Calculated properties

Calculations on Pt5Zn (P4/mmm) with LAK yield a volume per atom of 15.7 Å³/atom.

With r2SCAN+rVV10, we obtain for RhP (rhodium monophosphide) (#62) a volume per atom of 13.8 Å³/atom.

With DFT-HSE06, we obtain for PdNiGe (#129) (under biaxial strain of -0.75% in the (110) plane) a volume per atom of 13.3 Å³/atom.

With DFT-PBEsol, we obtain for SiGeC₃ (#8) a volume per atom of 10.2 Å³/atom.